{"compound": "La4ZnTe3", "space_group": "Cmmm", "method": "HSE06 hybrid DFT", "theoretical band gap with spin-orbit coupling [eV]": 0.00}
{"compound": "HfZrTiNi4As4", "space_group": "#6", "method": "HSE06 hybrid DFT", "theoretical band gap with spin-orbit coupling [eV]": 0.00}
{"compound": "Th6OsCl15", "space_group": "#229", "method": "r2SCAN+rVV10", "theoretical band gap with spin-orbit coupling [eV]": 0.00}
{"compound": "HfZr3C2S2", "space_group": "#156", "method": "r2SCAN meta-GGA", "theoretical band gap with spin-orbit coupling [eV]": 0.00}